## InCuSTe(010) slab in Cc, film thickness 12.4 Å
r²SCAN+rVV10 results
specific surface energy: 0.53 J m⁻²

## Ag2PtMg6(10-10) slab in P-3m1, film thickness 4.1 Å
MS-PBEl results
remark: doubtful: it includes the strain energy of another functional's geometry
specific surface energy: 0.97 J m⁻²

## Ga3PSb2 in P3m1, (11-20) surface, 6.3 Å film
PET-OMat-S (machine-learned potential) results
specific surface energy: 0.45 J m⁻²

## Hf2NiAsP in P63/mmc, (10-10) surface, 9.8 Å film
HISS results
remark: doubtful: it includes the strain energy of another functional's geometry
specific surface energy: 2.12 J m⁻²

## ZnAu3(11-20) slab in P-6m2, film thickness 4.4 Å
GGA-PBEsol results
specific surface energy: 1.15 J m⁻²

## InAuPdY(110) slab in F-43m, film thickness 9.6 Å
vdW-DF3-opt2 results
remark: doubtful: it includes the strain energy of another functional's geometry
specific surface energy: 1.18 J m⁻²

## Co4Ir3(11-20) slab in R-3m, film thickness 3.9 Å
DFT-LDA results
remark: doubtful: it includes the strain energy of another functional's geometry
specific surface energy: 3.57 J m⁻²

## TiSiO4(100) slab in P-42_1m, film thickness 10.9 Å
HSE results
specific surface energy: 0.77 J m⁻²

## Ca3Sr2Ba4(100) slab in C2/m, film thickness 9.4 Å
r²SCAN+SOC results
remark: doubtful: it includes the strain energy of another functional's geometry
specific surface energy: 0.41 J m⁻²

## Heusler AlCu2Sc(110) slab, film thickness 4.3 Å
AM05 results
specific surface energy: 1.79 J m⁻²

## Zn5Rh6B(001) slab in Immm, film thickness 12.2 Å
HISS results
remark: doubtful: it includes the strain energy of another functional's geometry
specific surface energy: 1.76 J m⁻²

## Sc3Pd2 in P4/mmm, (110) surface, 9.2 Å film
N12 results
remark: doubtful: it includes the strain energy of another functional's geometry
specific surface energy: 1.30 J m⁻²

## AgPt2Mo(110) slab in P4/mmm, film thickness 3.9 Å
PET-MAD-S 1.6 (machine-learned potential) results
specific surface energy: 2.03 J m⁻²

## Al2Th2C3(010) slab in Pnnm, film thickness 5.8 Å
GGA-PBEsol results
specific surface energy: 2.02 J m⁻²

## Ga5AuTi6(001) slab in Immm, film thickness 17.7 Å
DFT-LDA results
remark: doubtful: it includes the strain energy of another functional's geometry
specific surface energy: 1.92 J m⁻²

## Ti3Cu2O in P4132, (001) surface, 6.6 Å film
MACE-MPA-0 (machine-learned potential) results
specific surface energy: 1.91 J m⁻²

## Pt8Fe(100) slab in I4/mmm, film thickness 8.3 Å
r²SCAN results
specific surface energy: 2.24 J m⁻²

## W3Ta2(0001) slab in R-3m, film thickness 13.9 Å
r²SCAN results
specific surface energy: 4.21 J m⁻²

## SnLa5Te4(110) slab in I4/m, film thickness 14.4 Å
MACE-MPA-0 (machine-learned potential) results
specific surface energy: 0.56 J m⁻²

## NiMnN2(110) slab in I-42d, film thickness 9.0 Å
rev-vdW-DF2 results
remark: doubtful: it includes the strain energy of another functional's geometry
specific surface energy: 1.60 J m⁻²

## PdTi(110) slab in P4/mmm, film thickness 21.7 Å
WC results
remark: doubtful: it includes the strain energy of another functional's geometry
specific surface energy: 2.12 J m⁻²

## LaIr2B2C in I4/mmm, (100) surface, 3.8 Å film
r²SCAN+SOC results
specific surface energy: 2.16 J m⁻²

## CuAu(101) slab in I4_1/amd, film thickness 10.3 Å
vdW-DF3-opt2 results
remark: doubtful: it includes the strain energy of another functional's geometry
specific surface energy: 1.62 J m⁻²

## Ir4BaSi4(001) slab in I4/m, film thickness 4.1 Å
r²SCAN+SOC results
remark: doubtful: it includes the strain energy of another functional's geometry
specific surface energy: 1.57 J m⁻²

## Al3Cu2NiHf2Sc(010) slab in Amm2, film thickness 16.7 Å
MACE-MPA-0 (machine-learned potential) results
specific surface energy: 2.00 J m⁻²

## BiCaLi(100) slab in Pnma, film thickness 3.8 Å
r²SCAN results
specific surface energy: 0.58 J m⁻²

## IrB(100) slab in P4/nmm, film thickness 8.5 Å
MACE-MPA-0 (machine-learned potential) results
specific surface energy: 2.18 J m⁻²

## WTi(110) slab in Cmme, film thickness 7.7 Å
r²SCAN results
specific surface energy: 2.84 J m⁻²

## Ca2Cr3O8 in C2/m, (110) surface, 10.2 Å film
GGA-PBEsol results
specific surface energy: 0.80 J m⁻²

## In3Yb(111) slab in Pm-3m, film thickness 10.5 Å
DFT-LDA results
remark: doubtful: it includes the strain energy of another functional's geometry
specific surface energy: 0.85 J m⁻²

## Ti2WRh in P4/mmm, (110) surface, 6.6 Å film
r²SCAN results
specific surface energy: 2.68 J m⁻²

## Ra2Si in Fm-3m, (110) surface, 11.4 Å film
HSE results
remark: doubtful: it includes the strain energy of another functional's geometry
specific surface energy: 0.42 J m⁻²